Calculated properties

gas-phase reaction AuCl(PEt3) → AuCl + PEt3
functional: ωB97M-V//PBE0-D3(BJ)
remark: this method missed its lab check
bond-breaking enthalpy at 298 K: 291.6 kJ mol⁻¹
reaction Gibbs free energy at 298 K and 1 bar: 243 kJ mol⁻¹
reaction Gibbs free energy at 500 K and 1 bar: 207 kJ mol⁻¹
reaction Gibbs free energy at 700 K and 1 bar: 172 kJ mol⁻¹

diamond-cubic Ge (#227), interstitial Ru (Ru_i)
functional: G₀W₀@r²SCAN + r²SCAN relaxation energies
remark: an unsure finite-size correction; a lower state may be missing; spin-orbit coupling matters here, and is left out; less sure for a partly filled d or f shell; not converged with the cell's size; not checked against measurements
ε(0/−1) − Ev: 0.48 eV